DFT results

GeSb2Se4 (I-4m2), at 1.5 GPa by DFT-PBEsol -> lattice constant a 5.607 Å, lattice constant c 11.04 Å, density 6.050 g/cm³, mean distance to the nearest neighbour 2.765 Å, shortest distance from Ge to its first shell of neighbours 2.714 Å, longest distance from Ge to its first shell of neighbours 2.805 Å
HfMoSi2C4 (P3m1), -2% biaxial strain in the (0001) plane by DFT-r2SCAN -> lattice constant a 3.159 Å, lattice constant c 11.09 Å, density 6.561 g/cm³, mean distance to the nearest neighbour 1.935 Å, shortest distance from Hf to its first shell of neighbours 2.065 Å, longest distance from Hf to its first shell of neighbours 2.232 Å
ZrTi3Si4 (Pmmm), uniaxial strain ∥ [100]: +2% by DFT-PBEsol -> lattice constant a 3.758 Å, lattice constant b 4.211 Å, lattice constant c 7.605 Å, density 4.790 g/cm³, mean distance to the nearest neighbour 2.650 Å, shortest distance from Ti to its first shell of neighbours 2.620 Å
Mo2RuCo (P3m1) by DFT-r2SCAN -> lattice constant a 2.727 Å, lattice constant c 8.776 Å, density 10.34 g/cm³, mean distance to the nearest neighbour 2.615 Å